Calculated properties

ordered Mg0.2Hg0.4Cd0.4Se in I-4m2, hole transport; HSE06+SOC; Seebeck coefficient (1e+18 cm⁻³ doping, 900 K): 547 uV/K; Seebeck coefficient (1e+19 cm⁻³ doping, 900 K): 466 uV/K; Seebeck coefficient (1e+20 cm⁻³ doping, 900 K): 274 uV/K; Seebeck coefficient (1e+21 cm⁻³ doping, 900 K): 108 uV/K
Al2GeN4Zn in I-42m, conduction electrons; HSE06+SOC; Seebeck coefficient (1e+18 cm⁻³ doping, 900 K): -482 uV/K; Seebeck coefficient (1e+19 cm⁻³ doping, 900 K): -288 uV/K; Seebeck coefficient (1e+20 cm⁻³ doping, 900 K): -124 uV/K
CuAu-I ordered In0.5Ga0.5As in P-4m2, hole transport; HSE06+SOC; Seebeck coefficient (1e+18 cm⁻³ doping, 900 K): 366 uV/K; Seebeck coefficient (1e+19 cm⁻³ doping, 900 K): 409 uV/K; Seebeck coefficient (1e+20 cm⁻³ doping, 900 K): 231 uV/K; Seebeck coefficient (1e+21 cm⁻³ doping, 900 K): 101 uV/K
ordered Ga0.5Al0.5N in P3m1, conduction electrons; r²SCAN+SOC; Seebeck coefficient (1e+18 cm⁻³ doping, 900 K): -459 uV/K; Seebeck coefficient (1e+19 cm⁻³ doping, 900 K): -265 uV/K; Seebeck coefficient (1e+20 cm⁻³ doping, 900 K): -103 uV/K
LiNbO3-type zinc metagermanate, conduction electrons; HSE06+SOC; Seebeck coefficient (1e+18 cm⁻³ doping, 900 K): -469 uV/K; Seebeck coefficient (1e+19 cm⁻³ doping, 900 K): -275 uV/K; Seebeck coefficient (1e+20 cm⁻³ doping, 900 K): -108 uV/K
SrV2O2F8 in C2/m, holes; r²SCAN+SOC (remark: The holes are so heavy that they may hop rather than move in bands, which the calculation assumes); Seebeck coefficient (1e+18 cm⁻³ doping, 900 K): 883 uV/K; Seebeck coefficient (1e+19 cm⁻³ doping, 900 K): 685 uV/K; Seebeck coefficient (1e+20 cm⁻³ doping, 900 K): 486 uV/K; Seebeck coefficient (1e+21 cm⁻³ doping, 900 K): 287 uV/K
As3BrO6Pb2 in P21/m, conduction electrons; HSE06+SOC; Seebeck coefficient (1e+18 cm⁻³ doping, 900 K): -722 uV/K; Seebeck coefficient (1e+19 cm⁻³ doping, 900 K): -524 uV/K; Seebeck coefficient (1e+20 cm⁻³ doping, 900 K): -327 uV/K; Seebeck coefficient (1e+21 cm⁻³ doping, 900 K): -138 uV/K
neodymium dihydroxychloride in P21/m, hole transport; HSE; Seebeck coefficient (1e+18 cm⁻³ doping, 900 K): 798 uV/K; Seebeck coefficient (1e+19 cm⁻³ doping, 900 K): 600 uV/K; Seebeck coefficient (1e+20 cm⁻³ doping, 900 K): 402 uV/K; Seebeck coefficient (1e+21 cm⁻³ doping, 900 K): 212 uV/K
Al2As3Ga in Cc, hole transport; r²SCAN+SOC; Seebeck coefficient (1e+18 cm⁻³ doping, 900 K): 666 uV/K; Seebeck coefficient (1e+19 cm⁻³ doping, 900 K): 468 uV/K; Seebeck coefficient (1e+20 cm⁻³ doping, 900 K): 278 uV/K; Seebeck coefficient (1e+21 cm⁻³ doping, 900 K): 123 uV/K
dolomite-type B2O6SnSr, conduction electrons; r²SCAN+SOC; Seebeck coefficient (1e+18 cm⁻³ doping, 900 K): -594 uV/K; Seebeck coefficient (1e+19 cm⁻³ doping, 900 K): -397 uV/K; Seebeck coefficient (1e+20 cm⁻³ doping, 900 K): -210 uV/K; Seebeck coefficient (1e+21 cm⁻³ doping, 900 K): -76 uV/K
S4Sn3 in R-3m, hole transport; HSE06+SOC; Seebeck coefficient (1e+18 cm⁻³ doping, 900 K): 7 uV/K; Seebeck coefficient (1e+19 cm⁻³ doping, 900 K): 7 uV/K; Seebeck coefficient (1e+20 cm⁻³ doping, 900 K): 8 uV/K; Seebeck coefficient (1e+21 cm⁻³ doping, 900 K): 16 uV/K
CuP2Sm in I4/mmm, conduction electrons; r²SCAN+SOC (remark: The undoped crystal's own electrons and holes change the coefficient by 10 μV/K or more up to 10²¹ per cm³ at 300 K, up to 10²¹ at 600 K and up to 10²¹ at 900 K, and the second set's often at heavier doping and lower temperature too. Those values, of which some even have their sign reversed, hang on the overlap, and on giving electrons and holes the same relaxation time. r2SCAN can close a real gap. In the DFT code and without spin-orbit coupling, HSE06 gives these bands no gap); Seebeck coefficient (1e+18 cm⁻³ doping, 900 K): -9 uV/K; Seebeck coefficient (1e+19 cm⁻³ doping, 900 K): -9 uV/K; Seebeck coefficient (1e+20 cm⁻³ doping, 900 K): -8 uV/K; Seebeck coefficient (1e+21 cm⁻³ doping, 900 K): 0 uV/K
Li2ZrTeO6 in R3, holes; HSE06+SOC; Seebeck coefficient (1e+18 cm⁻³ doping, 900 K): 894 uV/K; Seebeck coefficient (1e+19 cm⁻³ doping, 900 K): 696 uV/K; Seebeck coefficient (1e+20 cm⁻³ doping, 900 K): 498 uV/K; Seebeck coefficient (1e+21 cm⁻³ doping, 900 K): 301 uV/K
copper(I) tetrathiophosphate in I-42m, conduction electrons; r²SCAN+SOC (remark: The undoped crystal's own electrons and holes change the coefficient by 10 μV/K or more up to 10¹⁸ per cm³ at 900 K, and the second set's often at heavier doping and lower temperature too. Those values hang on the gap, and on giving electrons and holes the same relaxation time. r2SCAN usually makes a gap too narrow. HSE06 gives these bands a gap of 2.11 eV); Seebeck coefficient (1e+18 cm⁻³ doping, 900 K): -661 uV/K; Seebeck coefficient (1e+19 cm⁻³ doping, 900 K): -496 uV/K; Seebeck coefficient (1e+20 cm⁻³ doping, 900 K): -305 uV/K; Seebeck coefficient (1e+21 cm⁻³ doping, 900 K): -148 uV/K
stannite Cu2HgSiTe4 in I-42m, electrons; HSE06+SOC; Seebeck coefficient (1e+18 cm⁻³ doping, 900 K): -365 uV/K; Seebeck coefficient (1e+19 cm⁻³ doping, 900 K): -309 uV/K; Seebeck coefficient (1e+20 cm⁻³ doping, 900 K): -141 uV/K
ilmenite NaSbO3 in R-3, electrons; HSE06+SOC; Seebeck coefficient (1e+18 cm⁻³ doping, 900 K): -524 uV/K; Seebeck coefficient (1e+19 cm⁻³ doping, 900 K): -327 uV/K; Seebeck coefficient (1e+20 cm⁻³ doping, 900 K): -148 uV/K
Ba3P6Si4 in P21/m, hole transport; HSE06+SOC; Seebeck coefficient (1e+18 cm⁻³ doping, 900 K): 592 uV/K; Seebeck coefficient (1e+19 cm⁻³ doping, 900 K): 418 uV/K; Seebeck coefficient (1e+20 cm⁻³ doping, 900 K): 235 uV/K; Seebeck coefficient (1e+21 cm⁻³ doping, 900 K): 95 uV/K
Sr4ZrN4 in P-1, electrons; HSE06+SOC; Seebeck coefficient (1e+18 cm⁻³ doping, 900 K): -517 uV/K; Seebeck coefficient (1e+19 cm⁻³ doping, 900 K): -321 uV/K; Seebeck coefficient (1e+20 cm⁻³ doping, 900 K): -144 uV/K
As2CdSr2 in Cmc21, hole transport; HSE06+SOC; Seebeck coefficient (1e+18 cm⁻³ doping, 900 K): 618 uV/K; Seebeck coefficient (1e+19 cm⁻³ doping, 900 K): 423 uV/K; Seebeck coefficient (1e+20 cm⁻³ doping, 900 K): 239 uV/K; Seebeck coefficient (1e+21 cm⁻³ doping, 900 K): 101 uV/K
Al2Ba3S6 in C2/c, conduction electrons; r²SCAN+SOC; Seebeck coefficient (1e+18 cm⁻³ doping, 900 K): -726 uV/K; Seebeck coefficient (1e+19 cm⁻³ doping, 900 K): -528 uV/K; Seebeck coefficient (1e+20 cm⁻³ doping, 900 K): -330 uV/K; Seebeck coefficient (1e+21 cm⁻³ doping, 900 K): -139 uV/K
caesium thiocyanate in Pnma, hole transport; r²SCAN+SOC; Seebeck coefficient (1e+18 cm⁻³ doping, 900 K): 830 uV/K; Seebeck coefficient (1e+19 cm⁻³ doping, 900 K): 632 uV/K; Seebeck coefficient (1e+20 cm⁻³ doping, 900 K): 433 uV/K; Seebeck coefficient (1e+21 cm⁻³ doping, 900 K): 232 uV/K
zirconium(IV) pyrophosphate in Pa-3, hole transport; r²SCAN+SOC (remark: The holes are so heavy that they may hop rather than move in bands, which the calculation assumes); Seebeck coefficient (1e+18 cm⁻³ doping, 900 K): 863 uV/K; Seebeck coefficient (1e+19 cm⁻³ doping, 900 K): 664 uV/K; Seebeck coefficient (1e+20 cm⁻³ doping, 900 K): 466 uV/K; Seebeck coefficient (1e+21 cm⁻³ doping, 900 K): 269 uV/K
ClMoO4Tb in C2/m, conduction electrons; r²SCAN+SOC; Seebeck coefficient (1e+18 cm⁻³ doping, 900 K): -687 uV/K; Seebeck coefficient (1e+19 cm⁻³ doping, 900 K): -489 uV/K; Seebeck coefficient (1e+20 cm⁻³ doping, 900 K): -293 uV/K; Seebeck coefficient (1e+21 cm⁻³ doping, 900 K): -119 uV/K
barium zinc niobium oxide in P-3m1, conduction electrons; r²SCAN+SOC; Seebeck coefficient (1e+18 cm⁻³ doping, 900 K): -784 uV/K; Seebeck coefficient (1e+19 cm⁻³ doping, 900 K): -585 uV/K; Seebeck coefficient (1e+20 cm⁻³ doping, 900 K): -390 uV/K; Seebeck coefficient (1e+21 cm⁻³ doping, 900 K): -205 uV/K
germanium(II) fluoride in P212121, conduction electrons; r²SCAN+SOC; Seebeck coefficient (1e+18 cm⁻³ doping, 900 K): -730 uV/K; Seebeck coefficient (1e+19 cm⁻³ doping, 900 K): -532 uV/K; Seebeck coefficient (1e+20 cm⁻³ doping, 900 K): -337 uV/K; Seebeck coefficient (1e+21 cm⁻³ doping, 900 K): -164 uV/K
stannic pyrophosphate in P-1, conduction electrons; HSE06+SOC; Seebeck coefficient (1e+18 cm⁻³ doping, 900 K): -583 uV/K; Seebeck coefficient (1e+19 cm⁻³ doping, 900 K): -385 uV/K; Seebeck coefficient (1e+20 cm⁻³ doping, 900 K): -197 uV/K; Seebeck coefficient (1e+21 cm⁻³ doping, 900 K): -52 uV/K
beta-diboron trioxide in Cmc21, conduction electrons; r²SCAN+SOC; Seebeck coefficient (1e+18 cm⁻³ doping, 900 K): -623 uV/K; Seebeck coefficient (1e+19 cm⁻³ doping, 900 K): -427 uV/K; Seebeck coefficient (1e+20 cm⁻³ doping, 900 K): -248 uV/K; Seebeck coefficient (1e+21 cm⁻³ doping, 900 K): -154 uV/K
ordered HgSe0.2S0.8 in P3m1, hole transport; r²SCAN+SOC (remark: The undoped crystal's own electrons and holes change the coefficient by 10 μV/K or more up to 10¹⁹ per cm³ at 300 K, up to 10²⁰ at 600 K and up to 10²⁰ at 900 K, and the second set's often at heavier doping and lower temperature too. Those values, of which some even have their sign reversed, hang on the overlap, and on giving electrons and holes the same relaxation time. r2SCAN can close a real gap. HSE06 gives these bands a gap of 0.06 eV); Seebeck coefficient (1e+18 cm⁻³ doping, 900 K): -80 uV/K; Seebeck coefficient (1e+19 cm⁻³ doping, 900 K): -68 uV/K; Seebeck coefficient (1e+20 cm⁻³ doping, 900 K): 89 uV/K; Seebeck coefficient (1e+21 cm⁻³ doping, 900 K): 108 uV/K
F4MgSn in P-1, conduction electrons; HSE06+SOC; Seebeck coefficient (1e+18 cm⁻³ doping, 900 K): -781 uV/K; Seebeck coefficient (1e+19 cm⁻³ doping, 900 K): -583 uV/K; Seebeck coefficient (1e+20 cm⁻³ doping, 900 K): -385 uV/K; Seebeck coefficient (1e+21 cm⁻³ doping, 900 K): -189 uV/K
A-type Pr2O3 in P-3m1, holes; HSE; Seebeck coefficient (1e+18 cm⁻³ doping, 900 K): 897 uV/K; Seebeck coefficient (1e+19 cm⁻³ doping, 900 K): 698 uV/K; Seebeck coefficient (1e+20 cm⁻³ doping, 900 K): 500 uV/K; Seebeck coefficient (1e+21 cm⁻³ doping, 900 K): 306 uV/K
Al3BN4 in Cm, electrons; r²SCAN+SOC; Seebeck coefficient (1e+18 cm⁻³ doping, 900 K): -602 uV/K; Seebeck coefficient (1e+19 cm⁻³ doping, 900 K): -406 uV/K; Seebeck coefficient (1e+20 cm⁻³ doping, 900 K): -230 uV/K; Seebeck coefficient (1e+21 cm⁻³ doping, 900 K): -109 uV/K
ordered Sr1.25Ca0.75Si in Pm, hole transport; HSE06+SOC; Seebeck coefficient (1e+18 cm⁻³ doping, 900 K): 95 uV/K; Seebeck coefficient (1e+19 cm⁻³ doping, 900 K): 487 uV/K; Seebeck coefficient (1e+20 cm⁻³ doping, 900 K): 309 uV/K; Seebeck coefficient (1e+21 cm⁻³ doping, 900 K): 137 uV/K